Calculated properties

r2SCAN molecular dynamics predicts that one impact of a neutral 25 eV Ar atom on (101) α-cristobalite SiO2 with an OCH3 density of 4.9 nm⁻² (along the surface normal, aiming point 0.1 Å from the uppermost Si atom, trajectory missing H 1.9 Å above the top by 1.24 Å and C 0.8 Å above the top by 1.33 Å, 0 K slab, depth d > 0 below the host's highest atom, d < 0 above it) (remark: one trajectory, not a mean) has a projectile depth d(t = 42.2 fs) of -0.82 Å, a projectile depth d(t = 72.1 fs) of 0.29 Å, a projectile depth d(t = 111.7 fs) of 0.69 Å, a projectile depth d(t = 189.6 fs) of -1.33 Å and a projectile depth d(t = 250 fs) of -3.16 Å.
r2SCAN molecular dynamics predicts that one impact of a neutral 50 eV Ar atom on F/Si(100)-(2×1) (two F per dimer, one on each atom) (θ = 75°, impact parameters 0.63 Å to F at 1.5 Å above the top and 1.83 Å to F at 1.5 Å above the top, T = 0 K, depth z positive into the slab from the highest host atom, z < 0 above it) (remark: one trajectory, not a mean) has a projectile depth d(t = 142.5 fs) of -5.62 Å.
r2SCAN molecular dynamics gives one impact of a neutral 25 eV Ar atom on fluorinated monoclinic HfO2(-111) with 18.3 F per nm², after 4.6 exchanges per nm² of O for 2 F (θ = 0°, aim point 0.1 Å from the topmost Hf atom, impact parameters 1.35 Å to F at 1.2 Å above the top and 1.67 Å to F at 1.0 Å above the top, T = 0 K, depth positive below the host's topmost atom and negative above) (remark: one trajectory, not a mean) a projectile depth d(t = 42.8 fs) of -1.98 Å, a projectile depth d(t = 53.2 fs) of -2.56 Å, a projectile depth d(t = 64 fs) of -3.16 Å and a projectile depth d(t = 74.9 fs) of -3.77 Å.
r2SCAN molecular dynamics gives one impact of a neutral 25 eV Ar atom on bare amorphous InGaZnO4 (incident along the normal, aimed at a point 0.1 Å from the middle of the widest gap between the top atoms, on a line that passes 1.13 Å from O 1.8 Å below the top and 1.83 Å from Zn 2.4 Å below the top, slab at 0 K, depths below the host's highest atom, negative above it) (remark: one trajectory, not a mean; a learned potential made the glass) a projectile depth d(t = 1.2 fs) of -1.32 Å, a projectile depth d(t = 7.1 fs) of -0.67 Å, a projectile depth d(t = 13.1 fs) of -0.02 Å, a projectile depth d(t = 19.4 fs) of 0.62 Å, a projectile depth d(t = 26.6 fs) of 1.24 Å and a projectile depth d(t = 34.2 fs) of 1.78 Å.
r2SCAN molecular dynamics predicts that one impact of a neutral 15 eV Ar atom on GaN(0001), with three Cl for every four top Ga atoms (incident along the normal, aimed at a point 0.1 Å from the highest atom, which is Cl, on a line that passes 0.13 Å from Cl 2.1 Å above the top and 0.40 Å from Ga at the top, slab at 0 K, depths below the host's highest atom, negative above it) (remark: one trajectory, not a mean) has a projectile depth d(t = 1.3 fs) of -5.79 Å, a projectile depth d(t = 8.9 fs) of -5.14 Å, a projectile depth d(t = 16.6 fs) of -4.49 Å, a projectile depth d(t = 25.1 fs) of -3.86 Å, a projectile depth d(t = 29.7 fs) of -3.63 Å and a projectile depth d(t = 54.2 fs) of -3.66 Å.
r2SCAN molecular dynamics predicts that one impact of a neutral 50 eV Ar atom on p(2×2) buckled-dimer model of the bare Si0.5Ge0.5(100) surface (incident along the normal, aimed at a point 0.1 Å from the highest atom, which is Ge, on a line that passes 0.09 Å from Ge at the top and 1.84 Å from Ge 1.7 Å below the top, slab at 0 K, depths below the host's highest atom, negative above it) (remark: the slab is thin for this impact; one trajectory, not a mean) has a projectile depth d(t = 0.8 fs) of -3.87 Å, a projectile depth d(t = 5 fs) of -3.22 Å, a projectile depth d(t = 9.2 fs) of -2.57 Å, a projectile depth d(t = 13.5 fs) of -1.92 Å, a projectile depth d(t = 18.2 fs) of -1.29 Å and a projectile depth d(t = 19.3 fs) of -1.19 Å.
r2SCAN molecular dynamics predicts that one impact of a neutral 50 eV Ar atom on (0001)-oriented beta-Si3N4 with 6.0 OH plus 6.0 NH per nm² of surface (impact along the surface normal, b = 1.51 Å relative to H 1.1 Å above the top and b = 0.44 Å relative to H 0.5 Å above the top, slab at 0 K, depths from the host's highest atom, sign negative above it) (remark: one trajectory, not a mean) has a projectile depth d(t = 34.1 fs) of 0.12 Å, a projectile depth d(t = 68 fs) of 0.39 Å, a projectile depth d(t = 101.6 fs) of -0.68 Å, a projectile depth d(t = 138.4 fs) of -2.52 Å and a projectile depth d(t = 161.6 fs) of -3.76 Å.
r2SCAN molecular dynamics gives one impact of a neutral 15 eV Ar atom on (110) face of tungsten, initially clean, with 14.2 O per nm² added (incident along the normal, aimed at a point 0.1 Å from the middle of the widest gap between the top atoms, on a line that passes 1.47 Å from O 1.2 Å above the top and 1.59 Å from O 1.2 Å above the top, slab at 0 K, depths below the host's highest atom, negative above it) (remark: one trajectory, not a mean) a projectile depth d(t = 64.3 fs) of -2.16 Å, a projectile depth d(t = 77 fs) of -2.79 Å, a projectile depth d(t = 88.8 fs) of -3.43 Å, a projectile depth d(t = 100.6 fs) of -4.06 Å and a projectile depth d(t = 112.3 fs) of -4.69 Å.